DFT results

Task: estimate the PBE0-D3(BJ)//ωB97X-D3(BJ) result for gaseous CuF(NH2)⁺ (triplet, cation of: amidofluorocopper) (remark: the singlet is spin-contaminated, so the true gap is probably about twice this; a ground state's spin is unsure).
Answer: relative electronic energy of the singlet (triplet = 0) 0.03 eV

Q: What does r2SCAN-D4//ωB97X-D3(BJ) give for gaseous TaMeCl3⁻ (triplet, anion of: trichloro(methyl)tantalum) (remark: the singlet is spin-contaminated, so the true gap may differ much; a ground state's spin is unsure)?
A: The relative electronic energy of the singlet (triplet = 0) is 0.11 eV.

Q: What does ωB97M-V//ωB97X-D3(BJ) give for gaseous RuH2 (name: ruthenium dihydride) (remark: the singlet is spin-contaminated, so the true gap is probably about twice this)?
A: The relative electronic energy of the singlet (triplet = 0) is 0.32 eV.

Q: What does ωB97M-V//ωB97X-D3(BJ) give for gaseous AuS⁺ (triplet, cation of: gold monosulfide) (remark: the singlet is spin-contaminated, so the true gap is probably about twice this)?
A: The relative electronic energy of the singlet (triplet = 0) is 0.41 eV.

Q: What does B2GP-PLYP-D3(BJ)//ωB97X-D3(BJ) give for gaseous ReO(OH) (name: hydroxooxorhenium) (remark: the singlet is spin-contaminated, so the true gap is probably about twice this)?
A: The relative electronic energy of the singlet (triplet = 0) is 0.29 eV.

Task: estimate the B2GP-PLYP-D3(BJ)//ωB97X-D3(BJ) result for gaseous IrF6⁺ (triplet, cation of: iridium hexafluoride) (remark: the singlet is spin-contaminated, so the true gap is probably about twice this).
Answer: relative electronic energy of the singlet (triplet = 0) 0.24 eV

Q: What does PBE0-D3(BJ)//ωB97X-D3(BJ) give for gaseous TaHF⁺ (triplet, cation of: fluorohydridotantalum) (remark: the singlet is spin-contaminated, so the true gap is probably about twice this)?
A: The relative electronic energy of the singlet (triplet = 0) is 0.30 eV.

Q: What does PBE0-D3(BJ)//ωB97X-D3(BJ) give for gaseous WCl2Br3⁻ (triplet, anion of: tribromodichlorotungsten) (remark: the singlet is spin-contaminated, so the true gap is probably about twice this)?
A: The relative electronic energy of the singlet (triplet = 0) is 0.34 eV.